Computed values

| compound | symmetry | case | observed | theory | remark | result |
|---|---|---|---|---|---|---|
| orthorhombic IrV | - | - | - | HSE12s | - | theoretical energy gap 0.0 eV |
| La<sub>2</sub>MgMnO<sub>6</sub> | #148 | - | - | r²SCAN+rVV10 | - | maximum local spin moment 2.585 μ_B |
| AgGa<sub>2</sub>Sc<sub>2</sub>(100) slab | #127 | 13.4 Å film | - | optB88-vdW | - | mean density of states in a window of roughly ±0.2 eV centred on E<sub>F</sub> 0.897 states/eV per atom |
| Cl<sub>2</sub>Ni<sub>3</sub>O<sub>10</sub>Se<sub>4</sub> | #12 | - | - | HSE06 | not the ground state | theoretical largest spacing between adjacent energy levels near the Fermi level 4.516 eV; theoretical occupied-unoccupied gap 4.516 eV; maximum local spin moment 1.748 μ_B |
| Ca2LaNbO6 | R3 | Hf substituting for Nb, 1 in 4 | - | HSE06 | doubtful: the k-mesh, or the interpolation on it, may be too coarse | theoretical largest spacing between adjacent energy levels near the Fermi level 3.677 eV; theoretical occupied-unoccupied gap 1.645 eV |
| bismuth tantalate(010) slab | #8 | 7.9 Å film | - | TM | doubtful: it includes the strain energy of another functional's geometry | surface energy σ 0.6 J/m2 |
| Mo<sub>3</sub>N<sub>7</sub>TaW<sub>3</sub> | #8 | neutral Mo-site vacancy (site 3 of 3), 42-atom cell | - | r²SCAN | - | mean density of states in a window of roughly ±0.4 eV centred on E<sub>F</sub> 0.400 states/eV per atom |
| CGa<sub>2</sub>Ti<sub>6</sub>(111) slab | #225 | 4.7 Å film | - | PBEsol+SOC | - | work function φ 4.2 eV |
| Au12Ge | Im-3 | (001) surface, 7.7 Å film | - | r²SCAN | - | nearest-neighbor distance averaged over all atoms 2.698 Å; film thickness t from the outermost nuclear positions 7.244 Å; minimum nearest-neighbour distance 2.575 Å |
| IrCo2Cu2Al5 | C2/m | Si substituting for Al (next to 3 Al, 3 Co, 3 Cu and 2 Ir), 1 in 15 | - | LDA | - | mean density of states in a window of roughly ±0.4 eV centred on E<sub>F</sub> 0.440 states/eV per atom |
| RuCuAl4 | P4/nbm | (100) surface, 11.9 Å film | - | HSE06 | doubtful: it includes the strain energy of another functional's geometry | surface energy σ 1.7 J/m2 |
| BiGaTe<sub>2</sub>(10-10) slab | #166 | 6.3 Å film | - | r²SCAN | - | nearest-neighbor distance averaged over all atoms 2.890 Å; film thickness t from the outermost nuclear positions 5.886 Å; minimum nearest-neighbour distance 2.685 Å |
| stannite-type CZTSe | - | Sb substituting for Sn, 1 in 4 | - | LAK | doubtful: it includes the strain energy of another functional's geometry | substitution energy E<sub>sub</sub> 1.1 eV |
| ClSbSr<sub>4</sub>Te<sub>2</sub>(100) slab | #139 | 6.5 Å film | - | SevenNet-0 (machine-learned potential) | - | surface energy σ 0.2 J/m2 |
| Po<sub>3</sub>Ra(100) slab | #127 | 16.5 Å film | - | PET-MAD-S 1.6 (machine-learned potential) | - | surface energy σ 0.2 J/m2 |
| Cr<sub>2</sub>H<sub>4</sub>K<sub>2</sub>MgO<sub>10</sub> | #2 | vanadium substituting for Cr, 1 in 6 | - | PBEsol | doubtful: the cell isn't fully relaxed | total magnetization of the cell 1 μ_B; maximum local spin moment 0.260 μ_B |
| ZrSn2S3Se3 | P3m1 | - | - | r²SCAN | - | theoretical largest spacing between adjacent energy levels near the Fermi level 0.781 eV; theoretical occupied-unoccupied gap 0.781 eV |
| Bi<sub>2</sub>TiZr<sub>6</sub> | #189 | - | - | r²SCAN | - | cell parameter a 7.838 Å; unit cell dimension c 3.930 Å |
| GeSi8C | Imm2 | As substituting for Si (site 5 of 8), 1 in 40 | - | r²SCAN+SOC | doubtful: it includes the strain energy of another functional's geometry | substitution energy E<sub>sub</sub> 0.3 eV |
| ordered Zr<sub>0.5</sub>Ti<sub>0.5</sub>TaSi<sub>4</sub> | #25 | Hf substituting for Ta (site 2 of 2), 1 in 8 | - | r²SCAN+SOC | doubtful: it includes the strain energy of another functional's geometry | substitution energy E<sub>sub</sub> -0.9 eV |
| Nb<sub>3</sub>S<sub>4</sub> | #176 | Ga substituting for Nb, 1 in 12 | - | r²SCAN | - | mean density of states in a window of roughly ±0.4 eV centred on E<sub>F</sub> 0.329 states/eV per atom |
| AgPdSr<sub>2</sub> | #11 | neutral Ag-site vacancy, 32-atom cell, from the pure elements | - | SevenNet-0 (machine-learned potential) | - | formation enthalpy 0.5 eV |
| Fe1 Ru1 Te4 | P2/m | - | - | HSE06 | - | theoretical largest spacing between adjacent energy levels near the Fermi level 1.027 eV; theoretical occupied-unoccupied gap 1.027 eV |
| N<sub>4</sub>Nb<sub>2</sub>VZr | #25 | - | - | r²SCAN | - | cell parameter a 2.977 Å; length of lattice vector b 5.469 Å; unit cell dimension c 5.164 Å |
| Br<sub>4</sub>InK<sub>2</sub>Na | #10 | Pb substituting for Na, 1 in 4 | - | DD-r²SCANH | - | theoretical occupied-unoccupied gap 2.685 eV; total magnetization of the cell 1 μ_B; maximum local spin moment 0.424 μ_B |
| AgFH<sub>5</sub>Sb | #107 | - | - | HLE17 | - | mean density of states in a window of roughly ±0.4 eV centred on E<sub>F</sub> 0.055 states/eV per atom |
| wadsleyite (Mg2SiO4) | Imma | Ga substituting for Si, 1 in 4 | - | r²SCAN | - | total magnetization of the cell 1 μ_B; maximum local spin moment 0.497 μ_B |
| 12H-cadmium(II) iodide | #164 | - | CdI2 (phase not stated): band gap 3.1 eV (bulk) | HSEsol | - | theoretical energy gap 3.2 eV |
| Co<sub>4</sub>Ir<sub>3</sub>Pt(110) slab | #99 | 5.6 Å film | - | PBEsol | - | work function φ 5.3 eV |
| Bi<sub>4</sub>Sb<sub>2</sub>Se<sub>3</sub>Te<sub>6</sub> | #156 | neutral Bi-site vacancy (site 2 of 4), 45-atom cell | - | DD-RSH-CAM | doubtful | total magnetization of the cell 0.500 μ_B; maximum local spin moment 0.067 μ_B |
| Ta<sub>5</sub>W<sub>3</sub> | #123 | - | - | r²SCAN | - | theoretical energy gap 0.0 eV |
| HMgN | #40 | P substituting for N, 1 in 16 | - | r²SCAN | - | cell parameter a 5.578 Å; length of lattice vector b 4.650 Å; unit cell dimension c 4.613 Å; average distance from the impurity site to its closest neighbour 1.420 Å; relative change in volume per atom 4.352 % |